Calculated properties

Within r2SCAN meta-GGA, an O vacancy near the interface of HfO2/SiO2 on Si(001) (model 2) (depth 1.1 Å into a-HfO2 from the second SiO2–HfO2 interface (interface 3), mixed 2 Hf + 1 Si coordination) (remark: one site in one model; includes a wider rearrangement of the stack; not converged with the cell's size; a lower structure may be missing; the same calculation in HSE06 missed its lab check) is found to have an effective correlation energy U (charge +1) of -1.90 eV.
an antipolar o-HfO2 (001) film (Pbca, freestanding, 2 cation layers thick) (indices defined for lattice constants 10.0, 5.2, 5.0 Å, nothing adsorbed) was studied in r2SCAN on r2SCAN+rVV10 geometries (remark: not checked against measurements; the film left that phase as it relaxed, and what it became depends on the search), where its excess energy per surface area (mean of both faces, relative to the crystal) equals 1.315 J/m² and its energy relative to the bulk monoclinic (P21/c) phase equals 1111.4 meV per cation.
Within r2SCAN meta-GGA, Ca_Al-Cl_O in alpha-alumina [R-3c] (minimum-energy configuration at every charge state) (remark: not checked against measurements) is found to have a relaxation volume (charge +1, Fermi level at the valence band top) of 22.9 Å³ and a relaxation volume (charge +1, Fermi level at the conduction band bottom) of 30.9 Å³.
Within HSE06 on r2SCAN geometries, an O atom (bonded to 1 Ga and 3 Zn; 3.29 Å from the defect) at interstitial H (charge +1; as a hydroxyl; nearest metals Ga at 2.4 Å, Ga at 2.5 Å, Zn at 2.8 Å, Zn at 2.8 Å and Ga at 3.0 Å) in amorphous Ga-Zn-O with Ga:Zn = 1:1 (remark: such values missed their lab check; a learned potential made the glass) is found to have a quadrupole coupling C_Q of ¹⁷O of -1.33 MHz.
A Ga atom (neighbours O at 1.87, 1.87 and 1.95 Å; H at 1.57 Å; nearest metal Ga at 3.01 Å; 1.57 Å from the defect) at an O vacancy holding two H (charge +2; as one H on metal and a hydroxyl; the missing O was bonded to 2 Ga and 1 Zn; nearest metals Ga at 1.8 Å, Ga at 2.1 Å, Zn at 2.5 Å, Ga at 2.9 Å and Ga at 3.1 Å) in amorphous Ga-Zn-O with Ga:Zn = 5:1 was studied in r2SCAN ΔSCF (remark: not checked against measurements; a learned potential made the glass; without the cell's charged background, about 0.2 eV higher per unit of positive charge), where its core-level Ga 2p binding-energy shift (relative to its element's mean in the defect-free film) equals 0.52 eV.
Sn on Ga's site next to a vacancy of Ga in zinc-blende GaAs [F-43m] (net spin 2 μB at charge 0 and 1 μB at charge -1) was studied in HISS (remark: such values missed their lab check), where its vertical emission energy if radiative (electron capture at charge 0) equals 0.95 eV, its vertical photoionization energy (electron release from charge -1) equals 1.46 eV, its vertical emission energy if radiative (hole capture at charge -1) equals 0.25 eV and its vertical photoionization energy (hole release from charge 0) equals 0.77 eV.
The recoil ejection of MoCl from the surface of Cl/Mo(100) at a coverage of 1.3 atoms/nm² (kick along the outward normal to the group MoCl as a whole with ligands that it shared with its neighbours, which has 9 Mo-Mo and 1 Cl-Mo bonds to the surface and whose Mo lies 2.11 Å below the highest atom, 0.79 nm² cell at 0 K) was studied in RPBE on r2SCAN geometries (remark: the same calculation in r2SCAN missed its lab check on differences between elements' cohesive energies), where its frozen-atom removal energy (to take neutral MoCl far away with every atom frozen) equals 6.95 eV.
Within r2SCAN ΔSCF on r2SCAN+rVV10 geometries, an Al atom (in CH6AlN2; bonded to N and C, and to 2 O of the surface) of the adsorbed product of the step O-AlMe2* + N2H4 → O-AlMe(NHNH2)* + CH4 (earlier: AlMe3 monomer binds at O-H and loses Me as CH4) on (101) surface of α-cristobalite SiO2 with a single-silanol density of 4.9 nm⁻² (coverage = 0.61/nm2) (remark: not checked against measurements; the product may have lower forms) is found to have a core-level Al 2p3/2 binding-energy shift (relative to Al bonded to 3 C in gaseous AlMe3) of 0.26 eV, an initial-state part of the Al 2p3/2 shift (relative to Al bonded to 3 C in gaseous AlMe3) of 0.91 eV and a final-state (screening) part of the Al 2p3/2 shift (relative to Al bonded to 3 C in gaseous AlMe3) of -0.65 eV.
Within TASK on r2SCAN+rVV10 geometries, a wurtzite Al0.67Sc0.33N(0001) film sandwiched between two Mo(110) electrodes under short-circuit boundary conditions (8 cation planes thick, ordered alloy with zigzag chains of the rarer cation, at +2% biaxial strain, bcc Mo strained to fit the film, abrupt single-domain model) (remark: not checked against measurements; the electrode is strained by up to 5.7%) is found to have an out-of-plane electric field in the film (negative if it opposes the polarization) of 1.6 MV/cm.
Within scalar-relativistic MP2, a free pair of neutral hafnium and thallium atoms (lowest-lying state found, unrestricted orbitals) (remark: unlike r2SCAN's) is found to have a net number of unpaired spins (2.6 Å apart) of 1.
P on Cd's site in Mg3CdTe4 [P-43m] (an ordered alloy) was studied in DD-RSH-CAM (remark: spin-orbit coupling matters here, and is left out; a charge may not be stable), where its transition level above valence band (+3/+2) equals 0.10 eV, its transition level below conduction band (+3/+2) equals 3.26 eV, its transition level above valence band (+1/0) equals 1.80 eV, its transition level below conduction band (+1/0) equals 1.56 eV, its transition level above valence band (0/-1) equals 1.89 eV and its transition level below conduction band (0/-1) equals 1.46 eV.
Within transition-state theory on HSE06-D3(BJ)//r2SCAN+rVV10, the reaction SiH3(NiPr2) → SiH3* + NiPr2* (dissociative adsorption) on clean AlN(10-10) (lateral cell area of 0.93 nm²) (remark: r2SCAN+rVV10 missed its lab check on barriers; a barrierless path may exist; a lower path may exist) is found to have a log10 of the rate constant of crossing the barrier in s⁻¹ (from the adsorbed state, 100 °C) of 5.0, a log10 of the rate constant of crossing the barrier in s⁻¹ (from the adsorbed state, 200 °C) of 6.6, a log10 of the rate constant of crossing the barrier in s⁻¹ (from the adsorbed state, 300 °C) of 7.6 and a log10 of the rate constant of crossing the barrier in s⁻¹ (from the adsorbed state, 400 °C) of 8.3.
the complex of Ga(C2H5)3 with atomic chlorine that precedes the gas-phase abstraction yielding Ga(CH3CH)(C2H5)2 and HCl (spin doublet) was studied in ωB97X-D3(BJ), where its C-H distance (bond that the reaction breaks) equals 1.10 Å, its C-H Mayer bond order (bond that the reaction breaks) equals 0.94, its Cl-H distance (bond that the reaction forms) equals 3.16 Å and its Cl-H Mayer bond order (bond that the reaction forms) equals 0.00.
Within r2SCAN on PBEsol geometries, amorphous Ti60Al15C25 (melt-quenched) (remark: some light atoms bonded to each other; a learned potential made the glass) is found to have a density of states at the Fermi level of 0.74 states/(eV atom).
Within r2SCAN+rVV10 on rev-vdW-DF2 geometries, an ordered monolayer of the thiol C6H5F9S (R-SH → RS* + ½ H2, R = 1H,1H,2H,2H-perfluorohexyl) on bare Ta(110) (3.26 molecules per nm², 1 per cell) (remark: this kind of calculation missed its lab check; such changes were mostly too negative) is found to have a change in work function on coating of -0.20 eV.
gaseous AlMe2(GeH3) (name: (germyl)dimethylaluminium) was studied in binary-encounter-Bethe (BEB) theory on G0W0 levels//ωB97X-D3(BJ) (remark: not checked against measurements), where its electron energy at the peak of the ionization cross section equals 60 eV.
Al on Si's site next to Al on Si's site in diamond cubic Si [Fd-3m] (net spin 1 μB at charge -1 and 0 μB at charge -2) was studied in HISS + one-dimensional multiphonon theory with HSE06 coupling (remark: the pair isn't bound at some charges; other routes probably dominate; such values missed their lab check badly, and real capture can be far faster), where its direct multiphonon capture cross-section at 300 K (electron capture at charge -1) equals 5.1e-21 cm².
An O atom (neighbours Zn at 1.98 Å (which has 4 O), Zn at 2.00 Å (4 O), In at 2.16 Å (5 O), In at 2.20 Å (6 O)) in amorphous InGaZnO4 of low density (5.53 g/cm³) (defect-free, quenched sample 7, 1 eV broadening, energy scale calibrated to ZnO's measured peak) was studied in r2SCAN with half a core hole (remark: not checked against measurements; a learned potential made the glass), where its peak cross-section of the O K-edge absorption (1st of 2 peaks) equals 1.01 Mb and its peak cross-section of the O K-edge absorption (2nd of 2 peaks) equals 1.32 Mb.
A C atom (bonded to 3 H and C; 5.1 Å above the adsorbate-free surface's top heavy atom; one of 3 alike) of intact adsorbed Mo(NtBu)2(NMe2)2 on Ru(0001), with a quarter layer of O in hcp hollows (2×2) (coverage 0.57 per nm²) was studied in r2SCAN on r2SCAN+rVV10 geometries, where its Bader charge of C (ground state) equals -0.04 e and its range of the initial-state C 1s shifts over the like atoms (highest less lowest) equals 0.14 eV.
Within r2SCAN meta-GGA, a Ga atom (with a share of the trapped electrons; neighbours O at 1.93, 1.94 and 2.18 Å; nearest metal Ga at 2.45 Å; 2.33 Å from the defect) at an O vacancy (charge 0; the missing O was bonded to 3 Ga; nearest metals Ga at 2.1 Å, Ga at 2.1 Å, Ga at 2.3 Å, Ga at 3.0 Å and Ga at 3.2 Å) in amorphous form of Ga2O3 (remark: such values missed their lab check; a learned potential made the glass) is found to have a quadrupole coupling C_Q of ⁷¹Ga of 35.5 MHz and a field-gradient asymmetry η of 0.72.
Within r2SCAN meta-GGA, an O atom (neighbours Zn at 2.07 Å (which has 4 O), Zn at 2.12 Å (4 O), In at 2.16 Å (5 O), In at 2.20 Å (5 O); 3.0 Å from the defect) at an O vacancy holding one H (charge +1; as H on metal; the missing O was bonded to 1 In and 3 Zn; nearest metals Zn at 1.9 Å, Zn at 2.0 Å, In at 2.3 Å, Zn at 2.6 Å and Zn at 3.4 Å) in amorphous In-Zn-O with In:Zn = 1:2 (remark: such values missed their lab check; a learned potential made the glass) is found to have a quadrupole coupling C_Q of ¹⁷O of -3.09 MHz and a field-gradient asymmetry η of 0.37.
Within r2SCAN meta-GGA, a freestanding 0.42 nm (01-12) film of Pt2Al3 [P-3m1] (at 300 K, for charge transport in the [2-1-10] direction in a slab of 6 atomic planes) (remark: not checked against measurements) is found to have a ballistic conductance per width (Fermi level shifted by -0.2 eV) of 4.71 G₀/nm, a ballistic conductance per width (Fermi level shifted by -0.1 eV) of 4.62 G₀/nm, a ballistic conductance per width (Fermi level shifted by +0.1 eV) of 3.62 G₀/nm and a ballistic conductance per width (Fermi level shifted by +0.2 eV) of 3.17 G₀/nm.
Within optB88-vdW//rev-vdW-DF2, cleavage of Zr(C2H5)Cl3* into Zr(C2H4)Cl3* + H* on a D0₂₃ ZrAl3(110) slab terminated by Al (remark: the same calculation in rev-vdW-DF2 missed its lab check; the barrier may be too low, as DFT didn't follow the whole path) is found to have an activation barrier from the adsorbed reactant of 0.68 eV.
Within ωB97X-D3(BJ), the silyl-transfer reaction CuI + SiHCl3 → Cu(SiCl3) + HI in the gas phase is found to have a Cu-I distance (reacting bond in the first reactant) of 2.37 Å, a Cu-I Mayer bond order (reacting bond in the first reactant) of 1.04, a Hirshfeld charge on the Cu in the first reactant of 0.36 e, a H-Si distance (reacting bond in the second reactant) of 1.47 Å and a H-Si Mayer bond order (reacting bond in the second reactant) of 0.94.
Co(CO)3(NO)(a) → Co(CO)2(NO)(a) + CO(a) on Si-terminated CoSi2(111) with 5.4 adsorbed CH3 per nm² (lateral cell area: 1.12 nm²) was studied in harmonic transition-state theory on r2SCAN+rVV10//rev-vdW-DF2 (remark: the same calculation in rev-vdW-DF2 missed its lab check on clean surfaces' barriers; the surface itself rearranges; any barrier to entering the layer is left out; may be too fast, as any rise to the separated fragments isn't counted), where its log10 of the reaction probability per collision from the gas (300 °C, if the layer doesn't block it) equals -4.1.
The reaction O-H* + Zr(NMe2)4 → O-Zr(NMe2)3* + HNMe2 (first ligand exchange) on hydroxylated monoclinic ZrO2 (-111) with terminal OH, bridging OH and H2O densities of 2.3, 2.3 and 2.3 nm⁻² respectively (lateral cell area of 1.33 nm²) was studied in rev-vdW-DF2//r2SCAN+rVV10 (remark: not checked against measurements; includes a rearrangement after desorption; other bonds change too), where its desorption energy of the gaseous product equals -0.17 eV.
Within HISS, hydrogen interstitial (H_i) in a-In-Al-Zn-O with In:Al:Zn = 3:1:2 (sample average, EF set to the CBM, μ = ½E(H2)) (remark: a learned potential made the glass; not checked against measurements) is found to have a formation energy at the most stable site (charge +1) of -0.82 eV and a formation energy at the most stable site (charge -1, counting only the hydride at -1) of 0.32 eV.
the gas-phase reaction TaMe5 + HF → TaMe4F + CH4 was studied in transition-state theory on ωB97M(2)//PBE0-D3(BJ) (remark: not checked against measurements; the reactants first form a complex; the barrier from the reactants' complex may be much higher), where its log10 of the rate per molecule in s⁻¹ under 100 Pa of the co-reactant (200 °C) equals 3.0, its log10 of the rate per molecule in s⁻¹ under 100 Pa of the co-reactant (300 °C) equals 2.9 and its log10 of the rate per molecule in s⁻¹ under 100 Pa of the co-reactant (400 °C) equals 2.8.
MoSSe (S-Mo-Se upward) sliding atop MoSSe (Se-Mo-S upward) from AbA BcB to AbA CaC stacking (biaxial strain of +4%, stacking sequence read from the bottom up, capital letters denote anions) was studied in rev-vdW-DF2 (remark: the same calculation in r2SCAN+rVV10 missed its lab check; sensitive to the choice of valence shells), where its width of a shear domain wall (Frenkel-Kontorova model) equals 3.20 nm.
gaseous Ni(C2Me2)(CO)3 (name: (2-butyne)tricarbonylnickel) was studied in binary-encounter-Bethe (BEB) theory on G0W0 levels//ωB97X-D3(BJ) (remark: not checked against measurements), where its total electron-impact ionization cross section at 8 eV equals 0.0622 Å², its total electron-impact ionization cross section at 10 eV equals 0.623 Å², its total electron-impact ionization cross section at 12 eV equals 1.42 Å², its total electron-impact ionization cross section at 15 eV equals 2.61 Å², its total electron-impact ionization cross section at 20 eV equals 6.73 Å² and its total electron-impact ionization cross section at 30 eV equals 13.6 Å².
Within rev-vdW-DF2, Fe_2 cluster on an h-BN monolayer (lowest-lying isomer found, unreacted with the support) (remark: the same calculation in r2SCAN+rVV10 missed its lab check) is found to have a binding energy per atom against isolated adatoms (positive if bound) of 1.26 eV, an energy to detach one atom as an isolated adatom of 2.51 eV, an energy per atom relative to the bulk metal of 3.48 eV and a binding energy per atom against free atoms (positive if bound) of 1.55 eV.
bulk Si (Fd-3m) containing In_Si defects at a site fraction of 0.781% (3.9×10²⁰ cm⁻³) (neutral dopants in a periodic supercell, undoped r2SCAN lattice parameters) was studied in r2SCAN meta-GGA (remark: the same calculation in HSE06 missed its lab check), where its change from spin-orbit coupling in the optical effective mass (undoped host with as many holes in rigid bands) equals 3 %.